Zr3Ru3Ge2Si in P-62m, no. 189
functional: PBEsol
E_form: -0.9 eV/atom

TaIr in Pmma, no. 51
functional: MACE-MPA-0 (machine-learned potential)
E_form: -0.6 eV/atom